First-principles data

The reaction Ru(tmm)(CO)3 → Ru(tmm)(CO)2* + CO* (Ru(tmm)(CO)3 = tricarbonyl(trimethylenemethane)ruthenium) at a full inhibitor layer of trimethoxy(propyl)silane (bound by Si(nPr)(OMe)3 → SiC5H13O2* + CH3O*; 1.7 per nm²), less one molecule per cell, on bare TiN(100) (1.78 nm² cell) was studied in r2SCAN+rVV10, where its q_B(reacting Ti, TS) from Bader charge analysis equals 1.87 e, its q_B(reacting Ru, TS) from Bader charge analysis equals 0.69 e and its q_B(reacting C, TS) from Bader charge analysis equals 0.79 e.